First-principles data

Lu13Ni6In (space group R-3m) was studied in DFT (r2SCAN), where its ⟨V_Bader⟩(Lu) equals 19.9 Å3, its ⟨V_Bader⟩(Ni) equals 23.7 Å3 and its ⟨V_Bader⟩(In) equals 39.1 Å3.